When a Ga atom (neighbours O at 1.83, 1.83, 1.87 and 1.88 Å; nearest metal Ga at 2.96 Å; 2.4 Å from the defect) at interstitial H (charge +1; as a hydroxyl; nearest metals Ga at 2.4 Å, Zn at 2.5 Å, Zn at 2.7 Å, Zn at 2.8 Å and Ga at 3.0 Å) in amorphous InGaZnO₄ is calculated with LAK on r2SCAN geometries (remark: such values missed their lab check; a learned potential made the glass), the ⁷¹Ga quadrupolar coupling constant C_Q is 14.6 MHz and the quadrupolar asymmetry parameter ηQ is 0.63.